Simulation summary

| formula | symmetry | functional | calculated band gap [eV] |
|---|---|---|---|
| Bi3SbO6 | Pc, No. 7 | HSE | 2.8 |